DFT results

crystal; space group; functional; average interband ε_2 from 800 to 2500 nm; average C_abs/V of a small sphere in water (λ = 700–1350 nm) [μm² per μm³]; average C_abs/V of a small sphere in water (λ = 400–700 nm) [μm² per μm³]
IrSrSi3; I4mm; r²SCAN; 43.5; 4.7; 18.7
Cu4Lu3Si4; Immm; r²SCAN; 19.6; 5.2; 11.6
NbTa4B6; Cmmm; r²SCAN; 38.5; 5.1; 14.7
Pd3Te8; R-3; r²SCAN; 43.7; 5.0; 15.7
SnIrMg2; P63/mmc; r²SCAN; 14.1; 5.6; 20.1
Sc2Mo; Cmcm; r²SCAN; 36.8; 5.6; 13.0
Ti4HfTe10; C2/m; r2SCAN+rVV10; 20.0; 6.1; 15.2
In3S; R-3m; r2SCAN+rVV10; 29.8; 4.4; 13.1
Zr3Cu4Si2; P-62m; r²SCAN; 27.5; 4.4; 12.7
CaNiRuB2; Fdd2; r²SCAN; 26.5; 4.8; 16.0
Bi3Zr2Hf; Cmcm; r²SCAN; 26.6; 4.0; 11.1
MnCo2Al4; R-3m; r²SCAN; 25.7; 6.4; 17.4
Zn3Cu7Li2; Fmmm; r²SCAN; 25.3; 0.9; 31.6
Ga2As2Te5; P-3m1; r²SCAN; 46.6; 2.7; 9.3
Y12MgNi6; Im-3; r²SCAN; 41.0; 5.5; 18.3
BiIrO4; P21/c; r²SCAN; 19.7; 17.0; 14.9
FeMn3; Pmmm; r²SCAN; 30.3; 4.9; 12.4
AlMn6Si; P4/mmm; r²SCAN; 29.1; 5.1; 12.3
Ta2Nb2AuC3; P63/mmc; r²SCAN; 42.8; 3.6; 14.5
Nb15K4O24; C2/m; r²SCAN; 16.1; 8.9; 20.8
PdBiS; P213; r²SCAN; 29.0; 5.4; 13.7
Mo3Ti; Immm; r²SCAN; 55.4; 3.2; 10.0
Pd7Se2; P21/c; r²SCAN; 40.3; 5.6; 16.8
Y4GeSe3; I4/mmm; r²SCAN; 5.3; 19.0; 16.9
HfCoSi; Pnma; r²SCAN; 28.2; 4.0; 13.1
ZnPt5Mn2; Pbam; r²SCAN; 42.5; 4.4; 11.3
RhPrCa2; Cmcm; r²SCAN; 34.2; 6.4; 21.7
Ta2N; P-31m; r²SCAN; 20.9; 4.3; 10.7